Calculated properties

OFR2 gives MnCo2Ge [Fm-3m, no. 225] (+1.6% [111] uniaxial strain) an electronic DOS in a window of about ±0.2 eV centered on the Fermi energy of 0.320 states/eV per atom, a Fermi velocity averaged over the Fermi surface of 5.094 10⁵ m/s, a spin polarisation of the electronic states near the Fermi level of 96.63 %, a highest spin moment of any atom of 3.087 μ_B, a strain-induced change in total energy of 2.812 meV atom⁻¹ and a uniaxial stress (+ tensile, − compressive) of 5.385 GPa. In the lab, unstrained MnCo2Ge (Fm-3m) shows an ordered moment of 3.61 μB (for Mn, spin moment, neutron scattering).

AM05 predicts that Nb3B2 [P4/mbm, no. 127] has an electronic DOS in a window of about ±0.2 eV centered on the Fermi energy of 0.290 states/eV per atom.

DFT (r2SCAN) gives MgCdInBi [Pmmm, no. 47] an electronic DOS in a window of about ±0.2 eV centered on the Fermi energy of 0.361 states/eV per atom and a Fermi velocity averaged over the Fermi surface of 10.40 10⁵ m/s.

HISS gives Ga4AsBi3 [P-43m, no. 215] an electronic DOS in a window of about ±0.2 eV centered on the Fermi energy of 0.012 states/eV per atom, a Hill shear modulus of 33.40 GPa, an isotropic Young's modulus in the Voigt–Reuss–Hill (VRH) scheme of 82.81 GPa, an elastic stiffness coefficient c11 of 84.77 GPa, an elastic stiffness coefficient c12 of 37.09 GPa and an elastic stiffness coefficient c44 of 41.88 GPa.

r2SCAN+SOC gives W6B3C [Amm2] an electronic DOS in a window of about ±0.2 eV centered on the Fermi energy of 0.481 states/eV per atom.

DFT (LDA) gives MgLaCuZn [F-43m, no. 216] an electronic DOS in a window of about ±0.2 eV centered on the Fermi energy of 0.518 states/eV per atom and a Fermi velocity averaged over the Fermi surface of 4.323 10⁵ m/s.

DFT-PBEsol gives Ba2FeO2F2 [I4/mmm, no. 139] (same cell size and shape as Sr2FeO2F2) an electronic DOS in a window of about ±0.2 eV centered on the Fermi energy of 0.319 states/eV per atom, a spin polarisation of the electronic states near the Fermi level of -69.94 % and a highest spin moment of any atom of 2.633 μ_B.

TASK predicts that Nb2Pt [I4/mcm, no. 140] (under 9 GPa pressure) has an electronic DOS in a window of about ±0.2 eV centered on the Fermi energy of 0.809 states/eV per atom.

DFT-PBEsol predicts that LaAuAlSi2 [I4mm, no. 107] has an electronic DOS in a window of about ±0.2 eV centered on the Fermi energy of 0.262 states/eV per atom, a direction-averaged Drude plasma frequency of 4.913 eV, an in-plane Drude plasma frequency of 5.582 eV, a c-axis Drude plasma frequency of 3.179 eV, a ρ_0λ averaged over transport directions of 17.04 10⁻¹⁶ Ω m² and a resistivity–mean free path product in the basal plane of 13.51 10⁻¹⁶ Ω m².

HLE17 gives SnSiGe2 [P3m1] (+2% biaxial strain in the (0001) plane) (remark: doubtful: the k-mesh, or the interpolation on it, may be too coarse) an electronic DOS in a window of about ±0.2 eV centered on the Fermi energy of 0.043 states/eV per atom.

DFT (LDA) predicts that Mo3In [P4/mmm, no. 123] has an electronic DOS in a window of about ±0.2 eV centered on the Fermi energy of 0.657 states/eV per atom and a Fermi velocity averaged over the Fermi surface of 3.307 10⁵ m/s.

DFT (LDA) gives PtIrAl2 [Fm-3m] an electronic DOS in a window of about ±0.2 eV centered on the Fermi energy of 0.598 states/eV per atom and a Fermi velocity averaged over the Fermi surface of 5.110 10⁵ m/s.

DFT (r2SCAN) gives WC-type NbN [P-6m2] (-1% uniaxial strain along [11-20]) an electronic DOS in a window of about ±0.2 eV centered on the Fermi energy of 0.085 states/eV per atom, a strain-induced change in total energy of 1.721 meV atom⁻¹ and a uniaxial stress (+ tensile, − compressive) of -5.343 GPa.

LAK predicts that Hf2GaN [P6_3/mmc, no. 194] (+1.5% [1-100] uniaxial strain) (remark: doubtful) has an electronic DOS in a window of about ±0.2 eV centered on the Fermi energy of 0.289 states/eV per atom.

DFT-PBEsol predicts that Hf2BSe [R3m, no. 160] has an electronic DOS in a window of about ±0.2 eV centered on the Fermi energy of 0.416 states/eV per atom, a Fermi velocity averaged over the Fermi surface of 4.315 10⁵ m/s, a Hill shear modulus of 104.2 GPa, an isotropic Young's modulus in the Voigt–Reuss–Hill (VRH) scheme of 252.8 GPa, an elastic stiffness coefficient c11 of 268.0 GPa and an elastic stiffness coefficient c12 of 78.47 GPa.

DFT-PBEsol gives Ta2Co [I4/mcm] (+2% biaxial strain in the (110) plane) (remark: doubtful: the average over energy may be far from the value at the Fermi level itself, and can even change the other way) an electronic DOS in a window of about ±0.2 eV centered on the Fermi energy of 0.861 states/eV per atom.

DFT (r2SCAN) gives TiMoSi2 [Immm] an electronic DOS in a window of about ±0.2 eV centered on the Fermi energy of 0.559 states/eV per atom, a Fermi velocity averaged over the Fermi surface of 5.257 10⁵ m/s, a direction-averaged Drude plasma frequency of 5.703 eV and a ρ_0λ averaged over transport directions of 8.930 10⁻¹⁶ Ω m².

SG4 predicts that HfMoC2 [P6_3/mmc, no. 194] has an electronic DOS in a window of about ±0.2 eV centered on the Fermi energy of 0.032 states/eV per atom.

PBEsol+SOC gives PtNiSi2 [P4mm, no. 99] an electronic DOS in a window of about ±0.2 eV centered on the Fermi energy of 0.259 states/eV per atom.

DFT (LDA) predicts that TiCo4Al3 [I4/mmm, no. 139] has an electronic DOS in a window of about ±0.2 eV centered on the Fermi energy of 0.824 states/eV per atom and a highest spin moment of any atom of 0.000 μ_B.

DFT (r2SCAN) gives Ti4C2AsP [P-6m2, no. 187] (same cell size and shape as Ti4C2SbP) an electronic DOS in a window of about ±0.2 eV centered on the Fermi energy of 0.631 states/eV per atom.

r2SCAN-L predicts that CdLaY [Cmcm, no. 63] has an electronic DOS in a window of about ±0.2 eV centered on the Fermi energy of 0.951 states/eV per atom.

DFT-PBEsol gives LaAgAlSi2 [I4mm, no. 107] an electronic DOS in a window of about ±0.2 eV centered on the Fermi energy of 0.252 states/eV per atom, a direction-averaged Drude plasma frequency of 5.001 eV, an in-plane Drude plasma frequency of 5.751 eV, a c-axis Drude plasma frequency of 2.978 eV, a ρ_0λ averaged over transport directions of 17.77 10⁻¹⁶ Ω m² and a resistivity–mean free path product in the basal plane of 13.78 10⁻¹⁶ Ω m².

SCAN gives Zr6Ge2Al [P-62m, no. 189] an electronic DOS in a window of about ±0.2 eV centered on the Fermi energy of 1.039 states/eV per atom.

BEEF-vdW predicts that NbRu3Si4 [R3, no. 146] has an electronic DOS in a window of about ±0.2 eV centered on the Fermi energy of 0.557 states/eV per atom.

DFT (r2SCAN) gives Hf3TiC2Ge2 [P3m1] (remark: doubtful) an electronic DOS in a window of about ±0.2 eV centered on the Fermi energy of 0.347 states/eV per atom.

DFT (r2SCAN) predicts that Y2SbTe [P4/mmm] (on the lattice of In2SbTe) has an electronic DOS in a window of about ±0.2 eV centered on the Fermi energy of 0.364 states/eV per atom, a Fermi velocity averaged over the Fermi surface of 7.463 10⁵ m/s, a direction-averaged Drude plasma frequency of 4.448 eV, an in-plane Drude plasma frequency of 4.405 eV, a c-axis Drude plasma frequency of 4.532 eV and a ρ_0λ averaged over transport directions of 19.68 10⁻¹⁶ Ω m².

DFT (r2SCAN) gives Sc4AuCu3 [P4/mmm, no. 123] an electronic DOS in a window of about ±0.2 eV centered on the Fermi energy of 0.641 states/eV per atom.

r2SCAN-L gives MgLaSn [P4/nmm, no. 129] an electronic DOS in a window of about ±0.2 eV centered on the Fermi energy of 0.910 states/eV per atom.

DFT (r2SCAN) gives B20 PtAl (+1.6% (111) biaxial strain, out-of-plane dimension fixed) an electronic DOS in a window of about ±0.2 eV centered on the Fermi energy of 0.206 states/eV per atom, a strain-induced change in total energy of 10.30 meV atom⁻¹ and an average of the two in-plane principal stresses (tension taken as positive) of 6.753 GPa.

DFT (LDA) gives L21 MnCo2Al (+1.6% (001) biaxial strain, out-of-plane dimension fixed) an electronic DOS in a window of about ±0.2 eV centered on the Fermi energy of 0.608 states/eV per atom, a Fermi velocity averaged over the Fermi surface of 1.532 10⁵ m/s, a spin polarisation of the electronic states near the Fermi level of 76.69 % and a highest spin moment of any atom of 2.543 μ_B.

hybrid DFT (HSE06) predicts that CuHfP2 [P4/nmm, no. 129] (remark: doubtful: the average over energy may be far from the value at the Fermi level itself, and can even change the other way) has an electronic DOS in a window of about ±0.2 eV centered on the Fermi energy of 0.241 states/eV per atom.